Calculated properties

Task: estimate the r2SCAN+rVV10 result for the reaction O-HfI3* + H2S → O-HfI2(SH)* + HI (co-reactant's ligand exchange; following O-H* + HfI4 → O-HfI3* + HI; the grafted Hf is bonded to one O and one OH of the surface) on silanol-terminated SiO2(101) in the α-cristobalite structure, αOH = 4.9 OH/nm² (single silanols only) (1.63 nm² simulation cell) (remark: this method missed its lab check on barriers).
Answer: activation energy from the adsorbed state 0.88 eV, ETS relative to separated reactants 0.35 eV, reverse barrier from the adsorbed products 0.17 eV and overall kinetic barrier for reaction and desorption (largest cumulative climb between any state and a later one) 1.06 eV

Task: estimate the ωB97M-V//r2SCAN+rVV10 result for the reaction Ge2H6(g) + H* → GeH3* + GeH4(g) (exchange with a surface group; the molecule's Ge atom gives one of its own H atoms to the leaving group, and takes the surface's) at a surface Si atom on hydrogen-passivated silicon (001) surface with 2×1 periodicity (2.36 nm² simulation cell) (remark: not checked against measurements; a lower path may exist).
Answer: activation energy from the adsorbed state 1.94 eV, ETS relative to separated reactants 1.45 eV, reverse barrier from the adsorbed products 1.82 eV and overall kinetic barrier for reaction and desorption (largest cumulative climb between any state and a later one) 1.94 eV

Task: estimate the RPBE//r2SCAN+rVV10 result for the etch step (*N)2(*NH)SiF + H2O(g) → (*N)2SiF(OH)···*NH2 (H2O adding across the Si-N back bond (to *NH)) on β-Si3N4(0001) with a mixed termination of 6.0 OH nm⁻² and 6.0 NH nm⁻² (lateral cell size: 1.50 nm²) (remark: r2SCAN+rVV10 missed its lab check on barriers; the surface is metastable, as it has a lower form).
Answer: activation energy from the adsorbed state 2.15 eV, TS energy relative to isolated reactants 1.97 eV and reverse barrier 0.71 eV

Q: What does HSE06-D3(BJ)//r2SCAN+rVV10 give for the reaction H* + H* → H2(g) (recombinative desorption) at the two atoms of one dimer (Ge-H and Ge-H) on otherwise clean Si(001)-2×1, with its top three layers of Ge (2.36 nm² cell) (remark: r2SCAN+rVV10 missed its lab check on barriers; a higher saddle may lie on the way; other bonds change too; the surface rearranged as it relaxed)?
A: The ΔE‡ is 1.97 eV and the reverse barrier from the adsorbed products is 0.91 eV.

Q: What does HSE06-D3(BJ)//r2SCAN+rVV10 with a ωB97M-V cluster correction give for the reaction SiH2* → Si* + H2(g) (elimination from an adsorbed fragment; the group's H leaves with one of its own H atoms) bridging the two atoms of one dimer (Ge and Ge) on otherwise H-terminated Ge(001)-(2×1) (2.56 nm² simulation cell) (remark: not checked against measurements; a higher saddle may lie on the way; the saddle covers only part of the step)?
A: The ΔE‡ is 1.78 eV and the reverse barrier from the adsorbed products is 0.37 eV.

Q: What does rev-vdW-DF2//r2SCAN+rVV10 give for the reaction C5H13O2Si* → C3H7* + C2H6O2Si* at a full inhibitor layer of trimethoxy(propyl)silane (bound by Si(nPr)(OMe)3 → SiC5H13O2* + CH3O*; 1.3 per nm²) on clean TiSi2(001) with the C54 structure (1.57 nm² periodic slab model) (remark: r2SCAN+rVV10 missed its lab check on layers' densities and losses; the slab has a lower form)?
A: The energy barrier to reaction is 1.76 eV.

Task: estimate the r2SCAN+rVV10 result for the reaction WCl5 → WCl4* + Cl* on a-Al2O3 (7.2 OH/nm²) (1.11 nm² periodic slab model) (remark: this method missed its lab check on barriers; a higher saddle may lie on the way; an unconfirmed saddle; includes a surface proton's move; one patch of a glass that a learned potential made; other bonds change too; the adsorbed molecule has a nearly broken bond; the slab has a lower form).
Answer: activation barrier from the adsorbed state 0.45 eV

Task: estimate the rev-vdW-DF2//r2SCAN+rVV10 result for the etch step *WBr2 + *Br → WBr3(g) (the W is an adatom, and takes Br from the terrace) on W(110) with a terrace Br density of 3.5 per nm² (in-plane supercell area: 1.13 nm2) (remark: not checked against measurements).
Answer: kinetic barrier 1.08 eV and reverse barrier from the adsorbed products 0.24 eV